{"formula": "RbLuZnTe3", "sg": "Cmcm", "xc": "r²SCAN+rVV10", "volume per atom [A^3/atom]": 32.9}
{"formula": "MoSi2-type ReSi2", "xc": "PBE", "mass per unit volume [g cm⁻³]": 10.07, "ΔE vs. competing phases [meV/atom]": 191, "cohesive energy (E_coh) [eV atom⁻¹]": 5.84, "N(EF) [per eV per atom]": 0.43, "measured": "density 10.66 g/cm³ (tetragonal)"}
{"formula": "deuterium dissolved in Pd with 1000 ppm of vacant lattice sites under +0.8 GPa at 180 °C", "xc": "PBE", "remark": "positive pressure is hydrostatic tension", "energy barrier to migration [eV]": 0.213, "trap binding energy [eV]": 0.154}
{"formula": "Na5C2H3Cl5", "sg": "P2/m", "xc": "r2SCAN", "volume per atom [A^3/atom]": 17.4}
{"formula": "gallium-doped germanium grown at 900 °C with a dopant concentration of 10^20.4 cm⁻³", "xc": "HSE (25% exact exchange in Si, 33% in Ge) defect energies with mass action", "remark": "in holes, at the solubility limit", "log10 of the doping limit per cubic centimeter": 20.72}
{"formula": "ZrGa2", "sg": "Cmmm", "xc": "r2SCAN", "mass per unit volume [g cm⁻³]": 7.21, "ΔE vs. competing phases [meV/atom]": 6, "cohesive energy (E_coh) [eV atom⁻¹]": 4.41, "N(EF) [per eV per atom]": 0.31}
{"formula": "SiC: 4H-SiC with 1 C and 2 N added, structure f96e6e", "xc": "PBEsol", "energy relative to the initial configuration [eV]": -2.35}
{"formula": "Ca2LaMg4Ge4", "sg": "Immm", "xc": "r2SCAN", "net magnetization [μB/atom]": 0.00}